Computed values

Calculations on a Si vacancy near the SiO2/4H-SiC interface on the polar faces (model 3) (Si-terminated (0001) 4H-SiC/SiO2 interface 1, site 3.2 Å from it on the 4H-SiC side, bonded to 4 C) with r²SCAN (remark: one site in one model; the defect moves or rebonds away from this site; a broken-symmetry spin state; the same calculation in HSE06 missed its lab check) yield a +1/0 trap level above the valence band edge of 4H-SiC of 1.41 eV and a 0/-1 trap level above the valence band edge of 4H-SiC of 0.92 eV.